DFT results

Within rev-vdW-DF2, solid C10H16N2S4Te (SMILES S=C(S[Te]SC(=S)N1CCCC1)N1CCCC1) (molecular crystal, SG P21/c, 4 f.u./primitive cell) is found to have an average Te–S bond length of 2.582 Å, an intermolecular d_min(Te···S) of 3.47 Å, an intermolecular d_min(S···S) of 3.41 Å and an intermolecular d_min(S···H) of 2.76 Å.